Relaxed structures from a DFT study of the reaction N2H4(g) + H* → N2H3* + H2(g) (exchange with a surface group; the molecule's H atom bonds to the surface group's H atom, and the rest of the molecule stays on the surface) at a surface In atom on H-covered InN(0001)

They can include metastable forms and reference structures, such as a clean host or a free molecule. Learned potentials proposed many of the starting structures, and made any amorphous part.

A slab (B3F9H22In48N50), relaxed in r2SCAN+rVV10 with the first 45 atoms held:
132
Lattice="12.2549 0 0 -6.1275 10.6131 0 0 0 27.5" pbc="T T F"
F 3.507 1.156 6
F 9.5 2.459 6
F -0.753 3.46 6
F -2.62 4.693 6
F 3.373 5.997 6
F 5.375 6.998 6
F 3.507 8.231 6
F -2.754 9.535 6
F -0.753 10.536 6
B 4.085 0 6.457
B -2.042 3.538 6.457
B 4.085 7.075 6.457
H 10.213 0 6.987
H 1.021 1.769 6.987
H 7.149 1.769 6.987
H 4.085 3.538 6.987
H 1.021 5.307 6.987
H 7.149 5.307 6.987
H -2.043 7.075 6.987
H -5.106 8.844 6.987
H 1.021 8.844 6.987
N 4.085 0 7.997
N 10.213 0 7.997
N 1.021 1.769 7.997
N 7.149 1.769 7.997
N -2.042 3.538 7.997
N 4.085 3.538 7.997
N 1.021 5.307 7.997
N 7.149 5.307 7.997
N -2.043 7.075 7.997
N 4.085 7.075 7.997
N -5.106 8.844 7.997
N 1.021 8.844 7.997
In 2.042 0 8.685
In 8.17 0 8.685
In -1.021 1.769 8.685
In 5.106 1.769 8.685
In 2.042 3.538 8.685
In 8.17 3.538 8.685
In -1.021 5.307 8.685
In 5.106 5.307 8.685
In -4.085 7.075 8.685
In 2.042 7.075 8.685
In -1.021 8.844 8.685
In 5.106 8.844 8.685
N 2.039 0 10.848
N 8.17 -0.001 10.828
N -1.02 1.766 10.849
N 5.107 1.772 10.848
N 2.041 3.539 10.828
N 8.169 3.537 10.848
N -1.018 5.308 10.849
N 5.109 5.3 10.841
N -4.086 7.076 10.826
N 2.035 7.075 10.84
N -1.019 8.842 10.849
N 5.109 8.851 10.841
In 1.022 1.772 11.548
In 7.15 1.767 11.545
In 4.082 3.539 11.548
In 7.148 5.309 11.546
In -2.045 7.074 11.544
In 4.084 7.076 11.537
In 7.147 8.842 11.549
In 4.084 0.001 11.557
In -2.041 3.538 11.56
In 1.025 5.308 11.554
In 1.025 8.843 11.551
In 4.083 10.611 11.551
N 4.082 0.002 13.747
N 1.025 1.778 13.697
N 7.152 1.762 13.695
N 4.071 3.542 13.694
N 1.036 5.307 13.702
N 7.15 5.318 13.69
N -2.052 7.072 13.691
N 4.084 7.076 13.698
N 1.033 8.848 13.698
N 7.146 8.832 13.695
N 4.074 10.606 13.697
N -2.04 3.538 13.751
In 8.168 0.001 14.444
In 11.248 1.731 14.394
In 5.12 1.805 14.39
In 2.041 3.539 14.448
In 8.132 3.543 14.39
In -0.995 5.339 14.395
In 5.109 5.301 14.395
In -4.085 7.075 14.441
In 2.042 7.079 14.419
In -1.001 8.812 14.382
In 5.107 8.846 14.407
In -4.126 10.608 14.392
N 5.122 5.28 16.534
N 8.163 0.009 16.571
N 11.25 1.731 16.573
N 5.122 1.801 16.57
N 2.036 3.534 16.576
N 8.134 3.54 16.566
N -0.993 5.339 16.574
N -4.078 7.075 16.566
N 2.03 7.087 16.571
N -1.009 8.808 16.554
N 5.116 8.86 16.552
N -4.128 10.61 16.571
In -2.04 3.538 16.886
In -2.045 10.61 16.882
In 4.097 7.067 17.118
In 1.031 1.788 17.405
In 7.16 1.752 17.403
In 4.07 3.553 17.363
In 1.047 5.304 17.384
In 7.145 5.327 17.363
In -2.067 7.076 17.399
In 7.144 8.819 17.373
In 1.029 8.861 17.369
In 4.064 10.594 17.369
H 1.008 1.746 19.138
H 7.138 1.808 19.135
H 4.097 3.668 19.106
H 1.119 5.392 19.125
H 7.053 5.361 19.104
H -2.023 7.076 19.132
H 7.055 8.774 19.114
H 0.968 8.851 19.109
H 4.071 10.51 19.114
N 4.29 6.872 19.4
H 4.186 5.885 19.644
H 5.248 7.097 19.669
H 2.474 7.379 20.051
H 3.541 8.595 20.069
N 3.429 7.612 20.317

A slab (B3F9H22In48N50), relaxed in r2SCAN+rVV10 with the first 45 atoms held:
132
Lattice="12.2549 0 0 -6.1275 10.6131 0 0 0 27.5" pbc="T T F"
F 3.507 1.156 6
F 9.5 2.459 6
F -0.753 3.46 6
F -2.62 4.693 6
F 3.373 5.997 6
F 5.375 6.998 6
F 3.507 8.231 6
F -2.754 9.535 6
F -0.753 10.536 6
B 4.085 0 6.457
B -2.042 3.538 6.457
B 4.085 7.075 6.457
H 10.213 0 6.987
H 1.021 1.769 6.987
H 7.149 1.769 6.987
H 4.085 3.538 6.987
H 1.021 5.307 6.987
H 7.149 5.307 6.987
H -2.043 7.075 6.987
H -5.106 8.844 6.987
H 1.021 8.844 6.987
N 4.085 0 7.997
N 10.213 0 7.997
N 1.021 1.769 7.997
N 7.149 1.769 7.997
N -2.042 3.538 7.997
N 4.085 3.538 7.997
N 1.021 5.307 7.997
N 7.149 5.307 7.997
N -2.043 7.075 7.997
N 4.085 7.075 7.997
N -5.106 8.844 7.997
N 1.021 8.844 7.997
In 2.042 0 8.685
In 8.17 0 8.685
In -1.021 1.769 8.685
In 5.106 1.769 8.685
In 2.042 3.538 8.685
In 8.17 3.538 8.685
In -1.021 5.307 8.685
In 5.106 5.307 8.685
In -4.085 7.075 8.685
In 2.042 7.075 8.685
In -1.021 8.844 8.685
In 5.106 8.844 8.685
N 2.039 -0.001 10.848
N -1.02 1.765 10.848
N 5.108 1.771 10.848
N 2.041 3.54 10.828
N 8.168 3.536 10.848
N -1.016 5.308 10.849
N 5.108 5.302 10.842
N -4.086 7.077 10.826
N 2.035 7.076 10.841
N -1.017 8.843 10.849
N 5.108 8.85 10.841
N 2.042 10.611 10.827
In 1.023 1.772 11.546
In 7.15 1.764 11.547
In 4.083 3.539 11.547
In 7.148 5.308 11.545
In -2.045 7.075 11.541
In 4.083 7.077 11.541
In 7.145 8.842 11.549
In 4.084 0.001 11.557
In -2.041 3.537 11.557
In 1.026 5.31 11.556
In 1.026 8.844 11.554
In 4.082 10.611 11.551
N 4.083 0.002 13.745
N 1.027 1.778 13.694
N 7.153 1.758 13.697
N -2.04 3.537 13.746
N 4.073 3.542 13.692
N 1.037 5.309 13.706
N 7.15 5.318 13.689
N -2.053 7.073 13.687
N 4.081 7.078 13.704
N 1.035 8.848 13.702
N 7.144 8.833 13.696
N 4.072 10.607 13.697
In 11.25 1.731 14.39
In 5.121 1.805 14.391
In 2.043 3.539 14.445
In 8.132 3.541 14.386
In -0.998 5.338 14.388
In 5.11 5.301 14.392
In -4.086 7.075 14.438
In 2.04 7.082 14.43
In -1.001 8.812 14.382
In 5.106 8.851 14.411
In -4.125 10.608 14.39
In 2.043 10.612 14.457
N 5.123 5.281 16.53
N -1.01 8.805 16.548
N 8.167 0.003 16.584
N -1 1.732 16.563
N 5.122 1.801 16.571
N 2.04 3.534 16.574
N 8.135 3.536 16.562
N -1 5.339 16.564
N -4.08 7.074 16.563
N 2.028 7.087 16.59
N 5.113 8.866 16.557
N -4.126 10.61 16.569
In -2.039 3.534 16.88
In -2.042 10.607 16.88
In 4.1 7.07 17.107
In 7.162 1.749 17.406
In 1.031 1.788 17.401
In 4.072 3.554 17.363
In 1.037 5.296 17.37
In 7.148 5.323 17.354
In -2.066 7.078 17.394
In 7.145 8.821 17.366
In 1.026 8.863 17.401
In 4.068 10.6 17.396
H 1.028 1.753 19.135
H 7.129 1.829 19.137
H 4.109 3.677 19.107
H 7.051 5.34 19.098
H 1.068 5.359 19.117
H -2.035 7.063 19.128
H 7.054 8.769 19.11
H 0.869 8.866 19.125
H 4.13 10.608 19.129
N 4.411 6.867 19.38
H 4.733 5.916 19.578
H 5.177 7.501 19.604
H 2.466 6.752 19.82
N 3.274 7.265 20.166
H 3.419 6.972 21.128

A slab (B3F9H20In48N50), relaxed in r2SCAN+rVV10 with the first 45 atoms held:
130
Lattice="12.2549 0 0 -6.1275 10.6131 0 0 0 27.5" pbc="T T F"
F 3.507 1.156 6
F 9.5 2.459 6
F -0.753 3.46 6
F -2.62 4.693 6
F 3.373 5.997 6
F 5.375 6.998 6
F 3.507 8.231 6
F -2.754 9.535 6
F -0.753 10.536 6
B 4.085 0 6.457
B -2.042 3.538 6.457
B 4.085 7.075 6.457
H 10.213 0 6.987
H 1.021 1.769 6.987
H 7.149 1.769 6.987
H 4.085 3.538 6.987
H 1.021 5.307 6.987
H 7.149 5.307 6.987
H -2.043 7.075 6.987
H -5.106 8.844 6.987
H 1.021 8.844 6.987
N 4.085 0 7.997
N 10.213 0 7.997
N 1.021 1.769 7.997
N 7.149 1.769 7.997
N -2.042 3.538 7.997
N 4.085 3.538 7.997
N 1.021 5.307 7.997
N 7.149 5.307 7.997
N -2.043 7.075 7.997
N 4.085 7.075 7.997
N -5.106 8.844 7.997
N 1.021 8.844 7.997
In 2.042 0 8.685
In 8.17 0 8.685
In -1.021 1.769 8.685
In 5.106 1.769 8.685
In 2.042 3.538 8.685
In 8.17 3.538 8.685
In -1.021 5.307 8.685
In 5.106 5.307 8.685
In -4.085 7.075 8.685
In 2.042 7.075 8.685
In -1.021 8.844 8.685
In 5.106 8.844 8.685
N 2.012 0.001 10.836
N 11.235 1.763 10.845
N 2.024 3.539 10.826
N 8.176 3.551 10.837
N -1.016 5.31 10.843
N 5.116 5.319 10.847
N -4.078 7.079 10.831
N -1.01 8.816 10.836
N 2.053 10.605 10.825
N 5.112 1.774 10.854
N 2.037 7.071 10.857
N 5.104 8.851 10.855
In 7.18 1.773 11.522
In 4.068 3.558 11.511
In -2.061 10.582 11.485
In 10.216 0.009 11.572
In 1.013 1.771 11.57
In -2.033 3.539 11.554
In 1.012 5.306 11.572
In 7.159 5.311 11.554
In -2.04 7.062 11.572
In 4.081 7.083 11.567
In 1.024 8.848 11.556
In 7.147 8.838 11.558
N -2.077 10.553 13.635
N 10.207 0.022 13.727
N 1.017 1.78 13.722
N 7.198 1.775 13.666
N -2.032 3.538 13.714
N 4.056 3.565 13.658
N 1.01 5.295 13.726
N 7.169 5.313 13.706
N -2.044 7.052 13.721
N 7.154 8.833 13.707
N 1.022 8.866 13.71
N 4.08 7.083 13.765
In 5.101 1.744 14.138
In 2.025 0 14.406
In 8.189 3.549 14.428
In 5.135 5.28 14.369
In 1.992 7.078 14.405
In -1.024 8.822 14.405
In 5.126 8.889 14.407
In 8.171 0.01 14.456
In -1.02 1.783 14.476
In 2.039 3.538 14.453
In -1.027 5.295 14.481
In -4.077 7.078 14.465
N 5.083 1.724 16.224
N 8.143 0.05 16.623
N -0.999 1.771 16.616
N 2.088 3.536 16.619
N 8.162 3.557 16.589
N -1.004 5.294 16.619
N 5.133 5.275 16.58
N -4.08 7.074 16.597
N 1.996 7.101 16.587
N -1.011 8.826 16.565
N 5.118 8.885 16.583
N -4.101 10.605 16.566
In 4.077 7.084 16.89
In 4.1 0.021 17.019
In 7.029 1.829 17.111
In 4.169 3.434 17.119
In 10.202 0.04 17.422
In 1.03 1.762 17.399
In -2.036 3.531 17.416
In 1.025 5.294 17.421
In 7.189 5.331 17.413
In -2.036 7.063 17.402
In -5.086 8.833 17.403
In 1.005 8.88 17.401
N 5.404 2.319 18.812
N 4.691 1.068 19.111
H 1.289 1.748 19.13
H 7.001 5.23 19.143
H -2.03 7.18 19.137
H -5.11 8.884 19.139
H 0.922 8.993 19.142
H 10.118 3.5 19.15
H 1.184 5.33 19.153
H 4.037 10.556 19.155
H 5.282 0.454 19.671
H 3.853 1.263 19.658
H 5.648 2.752 19.704
